First-principles data

Compound; Symmetry; System; Functional; Result
W2SeS3; Cmce; -; r2SCAN meta-GGA; computed energy gap 1.3 eV
yttrium palladium boride (Y2Pd6B); #225; (331) slab; r2SCAN meta-GGA; WF 4.3 eV